When LiBa2Rh [Fm-3m] is calculated with r2SCANh, the formation energy per atom is 0.0 eV/atom.
We ran r2SCAN+rVV10 on NaMn2AsTe [P4mm] and found that its formation energy per atom is -0.6 eV/atom.
We ran r2SCAN+U on Li2MgF4 [Imma] and found that its formation energy per atom is -3.4 eV/atom.
When Li3(SO4)Br [R3m] is calculated with DFT (PBE), the formation energy per atom is -1.8 eV/atom.
When CrFeP2 [P21/m] is calculated with r2SCAN meta-GGA, the formation energy per atom is -0.4 eV/atom.
When NaFeCr2O8 [C2/m] is calculated with DFT (PBE), the formation energy per atom is -1.7 eV/atom.
When Hf5CrTe2 [I4/mcm] is calculated with r2SCAN+rVV10, the formation energy per atom is -0.4 eV/atom.
Experiment gives BiOCl (P4/nmm) a formation enthalpy of -87.7 kcal/mol (298 K). When tetragonal BiOCl [P4/nmm] is calculated with r2SCAN+rVV10, the formation energy per atom is -1.5 eV/atom.
When Sc2MnFe2Co [C2/m] is calculated with r2SCAN meta-GGA, the formation energy per atom is -0.2 eV/atom.
When RuRh2Pd5 [P4/mmm] is calculated with DFT (PBE), the formation energy per atom is 0.0 eV/atom.
We ran r2SCAN+rVV10 on FeVO3 [P63/mmc] and found that its formation energy per atom is -2.1 eV/atom.
We ran DFT (PBE) on CsKSnTe3 [Cmcm] and found that its formation energy per atom is -0.7 eV/atom.
We ran r2SCAN meta-GGA on LiLuZnP2 [P3m1] and found that its formation energy per atom is -1.1 eV/atom.
When LiO3 [I41md] is calculated with r2SCAN meta-GGA, the formation energy per atom is -0.6 eV/atom.
When inverse trirutile V2WO6 is calculated with r2SCAN+U, the formation energy per atom is -2.4 eV/atom.
When Li2SnS3 [C2/m] is calculated with r2SCAN+rVV10, the formation energy per atom is -1.1 eV/atom.